| crystal | symmetry | method | remark | computed difference between the lowest direct and fundamental band gaps (E_dir − E_g) in DD-RSH-CAM [eV] |
|---|---|---|---|---|
| lithium silver gallium telluride (LiAgGa₂Te₄) | I4̄, No. 82 | DD-RSH-CAM with spin-orbit coupling | - | 0.00 |
| zinc indium gallium oxide (Zn₂InGaO₅) | P6₃/mmc, No. 194 | DD-RSH-CAM with spin-orbit coupling | - | 0.00 |
| magnesium cadmium zinc sulfide (Mg₂CdZn₂S₅) | P1, No. 1 | DD-RSH-CAM with spin-orbit coupling | - | 0.00 |
| AgBO₄Zn₂ | I4̄2m, No. 121 | DD-RSH-CAM with spin-orbit coupling | - | 1.08 |
| ScAl3N4 | Cm | DD-RSH-CAM | - | 0.04 |
| 3R β-copper(I) thiocyanate | - | DD-RSH-CAM with spin-orbit coupling | - | 0.34 |
| thallium indium sulfide (TlIn₃S₅) | C2/m, No. 12 | DD-RSH-CAM with spin-orbit coupling | - | 0.10 |
| cadmium tin sulfide (Cd₂SnS₄) | I4̄2m, No. 121 | DD-RSH-CAM with spin-orbit coupling | - | 0.00 |
| Ca2Sb2S5 | P21/c | DD-RSH-CAM with spin-orbit coupling | - | 0.00 |
| CaSn3S4 | Pm | DD-RSH-CAM with spin-orbit coupling | - | 0.19 |
| Al4GeO8 | C2/m | DD-RSH-CAM with spin-orbit coupling | - | 0.06 |
| antifluorite dimagnesium carbide | - | DD-RSH-CAM | - | 0.72 |
| AgGaGeSe4 | I-4 | DD-RSH-CAM with spin-orbit coupling | - | 0.00 |
| calcium bismuth oxide (CaBiO₃) | R3, No. 146 | DD-RSH-CAM with spin-orbit coupling | - | 0.19 |
| Ag₂In₂SSe₃ | C2, No. 5 | DD-RSH-CAM with spin-orbit coupling | - | 0.00 |
| rubidium dysprosium cadmium selenide (RbDyCdSe₃) | Cmcm, No. 63 | DD-RSH-CAM | 4f levels left out | 0.00 |
| Cd4BeS5 | I-4 | DD-RSH-CAM with spin-orbit coupling | - | 0.00 |
| Ca₂V₂O₇ (calcium pyrovanadate) | P1̄, No. 2 | DD-RSH-CAM | - | 0.04 |
| magnesium zinc selenide (Mg₄ZnSe₅) | P3m1, No. 156 | DD-RSH-CAM with spin-orbit coupling | - | 0.00 |
| Ge₄Lu₆O₁₇ | P2/c, No. 13 | DD-RSH-CAM with spin-orbit coupling | - | 0.00 |
| cadmium zinc sulfide (Cd₄ZnS₅) | R3m, No. 160 | DD-RSH-CAM with spin-orbit coupling | - | 0.00 |
| GeSi7 | I213 | DD-RSH-CAM with spin-orbit coupling | - | 0.12 |
| FNaO₄PY | C2/m, No. 12 | DD-RSH-CAM with spin-orbit coupling | - | 0.06 |
| GeInNaSe₄ | I4̄, No. 82 | DD-RSH-CAM with spin-orbit coupling | - | 0.01 |